Simulation summary

elemental rhodium (Rh) in No. 225, cleavage fracture along a (111) sheet of B_i defects, 4.0 B atoms/nm² (1 per 4 primitive surface cells), charge-neutral supercell, cleaved between atomic layers 2.19 Å apart
functional: r2SCAN meta-GGA
remark: r2SCAN probably overstates the clean faces' magnetism
energy per unit area to pull the two half-crystals rigidly apart by 2.2 Å: 4.303 J/m2
energy per unit area to pull the two halves far apart without relaxation: 4.623 J/m2